Simulation summary

At the HSE level, Li substituting for Cd in Cu2CdGeSe4 in Pc (1 in 4) shows a substitutional energy of -0.22 eV.
At the r²SCAN level, Mo_W (14-fold site) in Ta3W4Cr in No. 123 (1 out of 16) shows a substitutional energy of -0.06 eV.
At the GGA-PBEsol level, Ti substituting for Al (site 2 of 2) in D022 VAl3 in I4/mmm (1 in 27) shows a substitutional energy of 0.71 eV.
At the rev-vdW-DF2 level, Sn_Al in La5Pd2Al in No. 69 (1 out of 4) (remark: doubtful: it includes the strain energy of another functional's geometry) shows a substitutional energy of -1.06 eV.
At the HSE level, Ga substituting for In in Mg2AgInSe4 in I-42m (1 in 5) shows a substitutional energy of -0.10 eV.
At the r²SCAN+D3(BJ)-ATM level, O_N in dititanium nitride in No. 164 (1 out of 9) shows a substitutional energy of -1.72 eV.
According to r²SCAN+rVV10, Sb substituting for Co in Co2B in I4/mcm (1 in 16) has a substitutional energy of 2.96 eV.
According to HSE, H_O in anti-CdI2-type dititanium monoxide (1 out of 9) has a substitutional energy of 4.93 eV.
According to MACE-MPA-0 (machine-learned potential), In_Ti in ZrTi2Te6 in No. 162 (1 out of 6) (remark: doubtful: it includes the strain energy of another functional's geometry) has a substitutional energy of 2.25 eV.
According to r²SCAN+D3(BJ), Na substituting for Ag in chalcopyrite AgAlSe2 in I-42d (1 in 10) (remark: doubtful: it includes the strain energy of another functional's geometry) has a substitutional energy of -1.88 eV.
According to HSE, Cd_Co in fluorite-type cobalt disilicide in No. 225 (1 out of 16) has a substitutional energy of 3.60 eV.
At the GGA-PBEsol level, Hg substituting for Al in NiAs-type AlAs in P63/mmc (1 in 18) shows a substitutional energy of 1.58 eV.
At the MACE-MPA-0 (machine-learned potential) level, P_N (next to 4 Sc and 2 Y) in Y2Sc5AlN8 in No. 12 (1 out of 16) shows a substitutional energy of 2.86 eV.
According to r²SCAN+rVV10, Ga substituting for Mn in MnCrF5 in C2/c (1 in 4) (remark: doubtful: it includes the strain energy of another functional's geometry) has a substitutional energy of 2.11 eV.
According to rev-vdW-DF2, Pb substituting for Si (next to 4 Mn and 1 Si) in MnFeSi4 in P4/mmm (1 in 36) (remark: doubtful: it includes the strain energy of another functional's geometry) has a substitutional energy of 3.22 eV.
At the r²SCAN+rVV10 level, Hf_Ta in Ta2Nb2CrC5 in No. 166 (1 out of 8) (remark: doubtful: it includes the strain energy of another functional's geometry) shows a substitutional energy of -0.81 eV.